First-principles data

| Compound | Space group | Case | Functional | Result |
|---|---|---|---|---|
| MgHgCd₂S₄ | I4̄2m | substitutional Eu on the Hg site | HSE06 | (0/+) defect level above the top of the valence band 0.67 eV; (0/+) defect level below the bottom of the conduction band 1.55 eV |
| Lu₂Ti₄O₁₁ | C2/c | Ti monovacancy, site 8f at 0.03 0.48 0.4 | HSE06 | (4-/2-) defect level above the top of the valence band 2.26 eV; (4-/2-) defect level below the bottom of the conduction band 2.55 eV |